Simulation summary

TiHgO3 in R3c
functional: DFT-HSE06
computed band gap: 2.86 eV